DFT results

Li4CoPtO6 (space group C2)
functional: r2SCAN+U
electron mass (at 7° from [101]): 0.94 m_e
electron mass (along b): 1.9 m_e
electron mass (at 6° from [10−1]): 7.3 m_e

C12H24Al2F12N24Zn3 (space group R-3)
functional: r2SCAN+rVV10
electron mass (in the ab plane): 21 m_e
electron mass (along c): 18 m_e

CoMoSeO6 (space group P21212)
functional: r2SCAN+U+rVV10
electron mass (along a): 1.4 m_e
electron mass (along b): 2.6 m_e
electron mass (along c): 26 m_e

Cl6 Pd1 Zn1 (space group P$\bar{3}$1c)
functional: r2SCAN+rVV10
electron mass (in the ab plane): 6.2 m_e
electron mass (along c): 3.5 m_e

SrZrSi2O7 (space group C2)
functional: DFT (r2SCAN)
electron mass (at 15° from the normal to the ab plane): 2.5 m_e
electron mass (at 15° from a): 4.6 m_e
electron mass (along b): 6.3 m_e

WSe6ICl6 (space group P-1)
functional: r2SCAN+U+rVV10
electron mass (at 9° from a): 1.4 m_e
electron mass (at 7° from the normal to the ac plane): 3.1 m_e
electron mass (at 10° from the normal to the ab plane): 5.9 m_e

NaGaGeO4 (space group I-4)
functional: DFT (r2SCAN)
electron mass (in the ab plane): 0.44 m_e
electron mass (along c): 0.40 m_e

Cd1 I4 V1 (space group C2/m)
functional: r2SCAN+U+rVV10
electron mass (at 6° from c): 0.41 m_e
electron mass (along b): 0.56 m_e
electron mass (at 6° from the normal to the bc plane): 2.5 m_e

Na$_2$Cd(SO$_4$)$_2$·4H$_2$O (space group P2$_1$/c)
functional: DFT (r2SCAN)
electron mass (at 11° from c): 0.56 m_e
electron mass (along b): 0.58 m_e
electron mass (at 11° from the normal to the bc plane): 0.61 m_e

C$_{11}$H$_{17}$Br$_2$N$_3$Zn (space group P$\bar{1}$)
functional: r2SCAN+rVV10
electron mass (at 2° from a): 4.0 m_e

La2Bi4O9 (space group C2)
functional: DFT (r2SCAN)
electron mass (along b): 0.81 m_e
electron mass (along c): 1.1 m_e
electron mass (normal to the bc plane): 30 m_e

As2 Fe2 K2 O9 (space group Pnma)
functional: r2SCAN+U
electron mass (along b): 0.92 m_e